Calculated properties

monoclinic Ba₂BiO₆Ta, uniaxial [010] strain of -3% by PBEsol -> strain energy Es 7.087 meV/atom, applied uniaxial stress (σ > 0 for tension) -4.735 GPa
Mg₂O₆PbZr (space group No. 146), ε_biax = +3% in the (0001) plane by r2SCAN -> strain energy Es 19.94 meV/atom, half-trace of the in-plane stress tensor (compression negative) 9.032 GPa
TlSe-type InGaTe2 (space group I4/mcm), -3% biaxial strain in the (100) plane, other dimensions held by SOGGA -> strain energy Es 15.61 meV/atom, half-trace of the in-plane stress tensor (compression negative) -3.194 GPa
rock-salt CTa, uniaxial [110] strain of +0.8% by MACE-MPA-0 (machine-learned potential) -> strain energy Es 1.113 meV/atom, applied uniaxial stress (σ > 0 for tension) 3.988 GPa
Co₂CuNi (space group No. 11), +3% axial strain along [100] at fixed cross-section by PET-OMat-S (machine-learned potential) -> strain energy Es 8.894 meV/atom, applied uniaxial stress (σ > 0 for tension) 8.265 GPa
Al₂As₂GaP (space group No. 44), ε_biax = -1% in the (100) plane by PBEsol -> strain energy Es 2.293 meV/atom, half-trace of the in-plane stress tensor (compression negative) -1.622 GPa
O₅Ta₂ (space group No. 65), [001], [100] shear strain component = +1.8% by MACE-MPA-0 (machine-learned potential) -> strain energy Es 0.991 meV/atom, tangential stress 1.241 GPa
AuCu I, ε_biax = -3% in the (100) plane by MACE-MPA-0 (machine-learned potential) -> strain energy Es 7.109 meV/atom, half-trace of the in-plane stress tensor (compression negative) -2.229 GPa
Al₃Ru₂ (space group No. 139), +1.5% axial strain along [100] at fixed cross-section by SevenNet-l3i5 (machine-learned potential) -> strain energy Es 2.101 meV/atom, applied uniaxial stress (σ > 0 for tension) 3.163 GPa
PdS2O5 (space group C2/c), -1.2% biaxial strain in the (010) plane by r2SCAN+rVV10 -> strain energy Es 0.554 meV/atom, half-trace of the in-plane stress tensor (compression negative) -0.318 GPa
AsGe₂Mg₂P₃ (space group No. 6), uniaxial [001] strain of -3% by r2SCAN0 -> strain energy Es 5.626 meV/atom, applied uniaxial stress (σ > 0 for tension) -2.704 GPa
CuRu₂Ti₃ (space group No. 123), +2.4% axial strain along [001] at fixed cross-section by PET-MAD-S 1.6 (machine-learned potential) -> strain energy Es 4.748 meV/atom, applied uniaxial stress (σ > 0 for tension) 4.289 GPa
CoLa₅Sn (space group No. 123), ε_biax = -3.6% in the (001) plane by r2SCAN -> strain energy Es 17.94 meV/atom, half-trace of the in-plane stress tensor (compression negative) -2.684 GPa
In8As3Sb5 (space group C222), -0.8% uniaxial strain along [100] by PBEsol (remark: doubtful) -> strain energy Es 0.476 meV/atom
CuGa₄Ni₅ (space group No. 123), ε_biax = -2.4% in the (001) plane by PET-OMAD-S (machine-learned potential) -> strain energy Es 2.421 meV/atom, half-trace of the in-plane stress tensor (compression negative) -0.982 GPa
rhombohedral LaNiO₃, uniaxial [1-100] strain of +2.4% by PBEsol -> strain energy Es 1.881 meV/atom, applied uniaxial stress (σ > 0 for tension) 3.364 GPa